{"compound": "monoclinic Na2US3(010)", "space_group": "C2/m, #12", "system": "slab thickness = 17.8 Å", "method": "GGA-PBEsol", "avg. NN distance r_NN [angstrom]": 2.679, "film thickness measured between the outermost atomic centers [angstrom]": 16.23, "shortest nearest-neighbor distance [angstrom]": 2.498}
{"compound": "monoclinic MoRuGe4(100)", "space_group": "P21/m, #11", "system": "slab thickness = 18.9 Å", "method": "r²SCAN", "avg. NN distance r_NN [angstrom]": 2.556, "film thickness measured between the outermost atomic centers [angstrom]": 17.92, "shortest nearest-neighbor distance [angstrom]": 2.494}
{"compound": "Ti5Te4", "space_group": "I4/m", "system": "(110) surface, 21.4 Å film", "method": "r²SCAN", "avg. NN distance r_NN [angstrom]": 2.767, "film thickness measured between the outermost atomic centers [angstrom]": 19.27, "shortest nearest-neighbor distance [angstrom]": 2.712}
{"compound": "tetragonal ordered Sr3In0.5Al0.5(100)", "space_group": "I4/mmm, #139", "system": "slab thickness = 8.6 Å", "method": "r²SCAN", "avg. NN distance r_NN [angstrom]": 3.623, "film thickness measured between the outermost atomic centers [angstrom]": 6.052, "shortest nearest-neighbor distance [angstrom]": 3.390}
{"compound": "hexagonal AuInBi(11-20)", "space_group": "P63mc, #186", "system": "slab thickness = 6.7 Å", "method": "GGA-PBEsol", "avg. NN distance r_NN [angstrom]": 2.804, "film thickness measured between the outermost atomic centers [angstrom]": 5.201, "shortest nearest-neighbor distance [angstrom]": 2.757}
{"compound": "Ti4InSiC2", "space_group": "P-6m2", "system": "(11-20) surface, 4.6 Å film", "method": "r²SCAN", "avg. NN distance r_NN [angstrom]": 2.198, "film thickness measured between the outermost atomic centers [angstrom]": 3.251, "shortest nearest-neighbor distance [angstrom]": 1.985}
{"compound": "AgCu6", "space_group": "R-3", "system": "(11-20) surface, 6.8 Å film", "method": "r²SCAN", "avg. NN distance r_NN [angstrom]": 2.441, "film thickness measured between the outermost atomic centers [angstrom]": 5.915, "shortest nearest-neighbor distance [angstrom]": 2.365}
{"compound": "trigonal MgCrF6(11-20)", "space_group": "P312, #149", "system": "slab thickness = 9.6 Å", "method": "r²SCAN", "avg. NN distance r_NN [angstrom]": 1.809, "film thickness measured between the outermost atomic centers [angstrom]": 9.928, "shortest nearest-neighbor distance [angstrom]": 1.680}
{"compound": "monoclinic MnFe4PtNi2(010)", "space_group": "Cm, #8", "system": "slab thickness = 5.4 Å", "method": "GGA-PBEsol", "avg. NN distance r_NN [angstrom]": 2.340, "film thickness measured between the outermost atomic centers [angstrom]": 4.839, "shortest nearest-neighbor distance [angstrom]": 2.246}
{"compound": "orthorhombic RuCo4Ni(010)", "space_group": "Amm2, #38", "system": "slab thickness = 6.3 Å", "method": "GGA-PBEsol", "avg. NN distance r_NN [angstrom]": 2.393, "film thickness measured between the outermost atomic centers [angstrom]": 5.062, "shortest nearest-neighbor distance [angstrom]": 2.340}
{"compound": "tetragonal NbMo4Cr(110)", "space_group": "P4/mmm, #123", "system": "slab thickness = 8.8 Å", "method": "r²SCAN", "avg. NN distance r_NN [angstrom]": 2.589, "film thickness measured between the outermost atomic centers [angstrom]": 6.810, "shortest nearest-neighbor distance [angstrom]": 2.430}
{"compound": "hexagonal Sc2Co3Al(10-10)", "space_group": "P63/mmc, #194", "system": "slab thickness = 8.7 Å", "method": "GGA-PBEsol", "avg. NN distance r_NN [angstrom]": 2.445, "film thickness measured between the outermost atomic centers [angstrom]": 7.295, "shortest nearest-neighbor distance [angstrom]": 2.223}
{"compound": "orthorhombic TiBi2(100)", "space_group": "Fddd, #70", "system": "slab thickness = 4.3 Å", "method": "r²SCAN", "avg. NN distance r_NN [angstrom]": 2.787, "film thickness measured between the outermost atomic centers [angstrom]": 4.277, "shortest nearest-neighbor distance [angstrom]": 2.674}
{"compound": "tungsten semicarbide", "system": "thin film exposing the (11-20) face, ~10 Å thick, outermost W replaced by Nb", "method": "GGA-PBEsol", "avg. NN distance r_NN [angstrom]": 2.092, "separation of the outermost nuclei along the surface normal [angstrom]": 9.281, "substituent–host NN distance in the slab [angstrom]": 2.102}
{"compound": "tetragonal TiV3(100)", "space_group": "P4/nmm, #129", "system": "slab thickness = 8.9 Å", "method": "r²SCAN", "avg. NN distance r_NN [angstrom]": 2.526, "film thickness measured between the outermost atomic centers [angstrom]": 7.481, "shortest nearest-neighbor distance [angstrom]": 2.394}
{"compound": "tetragonal ordered Mg0.5Zn0.5La(110)", "space_group": "P4/mmm, #123", "system": "slab thickness = 8.0 Å", "method": "r²SCAN", "avg. NN distance r_NN [angstrom]": 3.209, "film thickness measured between the outermost atomic centers [angstrom]": 5.268, "shortest nearest-neighbor distance [angstrom]": 3.141}
{"compound": "orthorhombic InGaBSb3(100)", "space_group": "Imm2, #44", "system": "slab thickness = 8.3 Å", "method": "r²SCAN", "avg. NN distance r_NN [angstrom]": 2.507, "film thickness measured between the outermost atomic centers [angstrom]": 6.788, "shortest nearest-neighbor distance [angstrom]": 2.254}
{"compound": "orthorhombic GaAl2P3(110)", "space_group": "C2221, #20", "system": "slab thickness = 10.4 Å", "method": "HSE", "avg. NN distance r_NN [angstrom]": 2.317, "film thickness measured between the outermost atomic centers [angstrom]": 9.525, "shortest nearest-neighbor distance [angstrom]": 2.277}
{"compound": "Sr3IrN3", "space_group": "P63/m", "system": "(0001) surface, 7.9 Å film", "method": "r²SCAN", "avg. NN distance r_NN [angstrom]": 2.192, "film thickness measured between the outermost atomic centers [angstrom]": 5.192, "shortest nearest-neighbor distance [angstrom]": 1.852}
{"compound": "tetragonal AuAgIn(110)", "space_group": "I4mm, #107", "system": "slab thickness = 7.6 Å", "method": "r²SCAN", "avg. NN distance r_NN [angstrom]": 2.903, "film thickness measured between the outermost atomic centers [angstrom]": 5.524, "shortest nearest-neighbor distance [angstrom]": 2.875}
{"compound": "MgMnF4", "space_group": "C2/c", "system": "(001) surface, 7.3 Å film", "method": "HSE", "avg. NN distance r_NN [angstrom]": 1.992, "film thickness measured between the outermost atomic centers [angstrom]": 7.031, "shortest nearest-neighbor distance [angstrom]": 1.934}
{"compound": "double perovskite NaBa2O6I", "method": "GGA-PBEsol", "remark": "doubtful", "avg. NN distance r_NN [angstrom]": 2.166}
{"compound": "SnSiO4", "space_group": "Cmmm", "system": "(010) surface, 6.4 Å film", "method": "r²SCAN", "avg. NN distance r_NN [angstrom]": 1.841, "film thickness measured between the outermost atomic centers [angstrom]": 5.793, "shortest nearest-neighbor distance [angstrom]": 1.726}
{"compound": "orthorhombic Sr2BeP2(100)", "space_group": "Cmc21, #36", "system": "slab thickness = 5.9 Å", "method": "r²SCAN", "avg. NN distance r_NN [angstrom]": 2.394, "film thickness measured between the outermost atomic centers [angstrom]": 4.438, "shortest nearest-neighbor distance [angstrom]": 1.918}
{"compound": "BaCu2HfSe4", "space_group": "I222", "system": "(001) surface, 8.5 Å film", "method": "HSE", "avg. NN distance r_NN [angstrom]": 2.476, "film thickness measured between the outermost atomic centers [angstrom]": 7.687, "shortest nearest-neighbor distance [angstrom]": 2.301}
{"compound": "tetragonal Cs2MgCl4(100)", "space_group": "I4/mmm, #139", "system": "slab thickness = 12.6 Å", "method": "HSE", "avg. NN distance r_NN [angstrom]": 2.791, "film thickness measured between the outermost atomic centers [angstrom]": 10.43, "shortest nearest-neighbor distance [angstrom]": 2.429}
{"compound": "tetragonal Hf8Sn(110)", "space_group": "I4/mmm, #139", "system": "slab thickness = 13.4 Å", "method": "r²SCAN", "avg. NN distance r_NN [angstrom]": 3.042, "film thickness measured between the outermost atomic centers [angstrom]": 11.04, "shortest nearest-neighbor distance [angstrom]": 3.005}
{"compound": "cubic niobium monoxide(110)", "space_group": "Pm-3m, #221", "system": "slab thickness = 9.9 Å", "method": "r²SCAN", "avg. NN distance r_NN [angstrom]": 2.021, "film thickness measured between the outermost atomic centers [angstrom]": 8.575, "shortest nearest-neighbor distance [angstrom]": 1.943}
{"compound": "monoclinic NiCu(001)", "space_group": "C2/m, #12", "system": "slab thickness = 17.0 Å", "method": "GGA-PBEsol", "avg. NN distance r_NN [angstrom]": 2.435, "film thickness measured between the outermost atomic centers [angstrom]": 15.79, "shortest nearest-neighbor distance [angstrom]": 2.415}
{"compound": "tetragonal Pd3Al(101)", "space_group": "I4/mcm, #140", "system": "slab thickness = 4.4 Å", "method": "r²SCAN", "avg. NN distance r_NN [angstrom]": 2.483, "film thickness measured between the outermost atomic centers [angstrom]": 2.328, "shortest nearest-neighbor distance [angstrom]": 2.472}
{"compound": "tetragonal ordered Mg0.5Zn0.5Sc(110)", "space_group": "P4/mmm, #123", "system": "slab thickness = 9.4 Å", "method": "r²SCAN", "avg. NN distance r_NN [angstrom]": 2.902, "film thickness measured between the outermost atomic centers [angstrom]": 7.105, "shortest nearest-neighbor distance [angstrom]": 2.834}
{"compound": "trigonal TaTi2C3(10-10)", "space_group": "P-3m1, #164", "system": "slab thickness = 10.7 Å", "method": "r²SCAN", "avg. NN distance r_NN [angstrom]": 2.080, "film thickness measured between the outermost atomic centers [angstrom]": 9.524, "shortest nearest-neighbor distance [angstrom]": 2.000}